Computed values

KRb3Sr4BiAs3 (I4mm) by r²SCAN => CBM effective mass 0.23 m₀
orthorhombic Li$_{3}$VS$_{2}$Se$_{2}$ (Cmm2, #35) by PET-MAD-S 1.6 (machine-learned potential) => bulk modulus B 13 GPa
tetragonal BaAuAl$_{2}$Ge (I4mm, #107) by r²SCAN => product of resistivity and electron mean free path along the c direction 76.73 10⁻¹⁶ Ω m²
Mg4SnSe2Te3 (R3m), +1% biaxial strain in the (0001) plane by r2SCAN+rVV10 => average volume per atom 25.2 A^3/atom
TiSiC2 (P-4m2), +1.6% uniaxial strain along [100] by PBEsol => calculated band gap 0.44 eV
trigonal InSiO$_{3}$ (P$\bar{3}$1m, #162) by LDA => formation energy -2.21 eV/atom
rhombohedral InAl$_{3}$PSb$_{3}$ (R3m, #160) by HSE06 => CBM effective mass 0.12 m₀
rhombohedral SrCu$_{4}$Sb$_{2}$ (R$\bar{3}$m, #166) by TM (remark: doubtful: the cell isn't fully relaxed) => electronic density of states near the Fermi level (within about 0.2 eV) 0.301 states/eV per atom
monoclinic BeCd$_{3}$Te$_{3}$S (Cm, #8) by PET-MAD-S 1.6 (machine-learned potential) => bulk modulus B 47 GPa
monoclinic CoPtCu$_{2}$ (C2/m, #12) by HSE06 => electronic density of states near the Fermi level (within about 0.4 eV) 0.343 states/eV per atom, near-E$_{F}$ spin polarization -28.04 %, highest spin magnetic moment among all atomic sites 2.198 Bohr magnetons
orthorhombic GaO (Imm2, #44), +1% [010] uniaxial strain by r²SCAN => static dielectric constant κ 7.7
monoclinic MgY$_{2}$F$_{8}$ (C2/m, #12), -1.5% [010] uniaxial strain by r2SCAN+D3(BJ)-ATM => average volume per atom 12.7 A^3/atom
tetragonal Ti$_{2}$VSi$_{2}$ (P4/mbm, #127) by MACE-MPA-0 (machine-learned potential) (remark: without LO-TO splitting) => top zone-centre optical mode 420 cm⁻¹
cubic Ga$_{4}$Sb$_{3}$P (P$\bar{4}$3m, #215), -4.5% strain along the [111] axis, no transverse cell relaxation by CHGNet 0.3.0 (machine-learned potential) (remark: without LO-TO splitting) => top zone-centre optical mode 280 cm⁻¹
BeZnSe2 (Cm) by HSE06 => calculated band gap 3.52 eV
Ag2InAlSe4 (I-4) by HSE06 => calculated band gap 1.62 eV
monoclinic Sr$_{2}$Sc$_{2}$O$_{5}$ (C2/m, #12) by optB88-vdW => calculated smallest valence-to-conduction band gap at the same k-point 3.505 eV
Y2In2Se3S3 (P1) by BEEF-vdW => average volume per atom 26.8 A^3/atom
trigonal Zn$_{6}$SeS$_{5}$ (P31m, #157) by MS2 (remark: doubtful: it includes the strain energy of another functional's geometry) => formation energy -0.76 eV/atom
tetragonal Li$_{2}$BaSe$_{2}$ (I4/mmm, #139) by HSE06 => calculated band gap 2.60 eV
cubic ScAgPdIn (F$\bar{4}$3m, #216) by PBEsol => lowest optical phonon frequency at Γ (imaginary shown as negative) 87.59 cm⁻¹
rhombohedral SrAg$_{2}$PbCl$_{6}$ (R$\bar{3}$, #148), under an applied pressure of 4.5 GPa by GW (G0W0 from PBE) => calculated smallest valence-to-conduction band gap at the same k-point 4.946 eV
tetragonal CsAcF$_{4}$ (P4/mmm, #123), +3% [001] uniaxial strain by rSCAN => calculated band gap 6.53 eV
orthorhombic Mg$_{2}$TiO$_{4}$ (Imma, #74) by optB86b-vdW => calculated smallest valence-to-conduction band gap at the same k-point 3.544 eV
GeSi2 (Imma), +1% uniaxial strain along [010], other dimensions held by PBEsol => strain energy 1.044 meV atom⁻¹, applied uniaxial stress (σ > 0 for tension) 1.672 GPa
3R-LaCuO$_{2}$, +1% [11$\bar{2}$0] uniaxial strain by HSE06 => calculated smallest valence-to-conduction band gap at the same k-point 3.948 eV, strain energy 0.704 meV atom⁻¹, applied uniaxial stress (σ > 0 for tension) 1.244 GPa
trigonal Ba$_{3}$STe$_{2}$ (P$\bar{3}$m1, #164) by mTASK => directionally averaged hole effective mass (harmonic mean) 0.628 m₀
Mn3Si (Pm-3n) by PET-OMat-S (machine-learned potential) => formation energy -0.33 eV/atom; vs expt.: Mn3Si (cubic, Fm-3m): formation enthalpy -110.5 kJ/mol (298 K)
tetragonal CuInCl$_{4}$ (I$\bar{4}$, #82) by vdW-DF-cx => lowest optical phonon frequency at Γ (imaginary shown as negative) 48.04 cm⁻¹
Ca2AgIn (P4/mmm) by PBEsol => formation energy -0.39 eV/atom
Be3Zn3SeTe5 (P3m1) by PET-MAD-S 1.6 (machine-learned potential) => Voigt–Reuss–Hill shear modulus 31.13 GPa, Young's modulus (Voigt–Reuss–Hill average) 77.94 GPa, elastic modulus C$_{11}$ 94.17 GPa, elastic modulus C$_{12}$ 34.09 GPa, elastic modulus C$_{13}$ 23.96 GPa, elastic modulus C$_{33}$ 119.3 GPa
rhombohedral AuCuBr$_{6}$ (R$\bar{3}$, #148) by PET-MAD-S 1.6 (machine-learned potential) (remark: without LO-TO splitting) => top zone-centre optical mode 190 cm⁻¹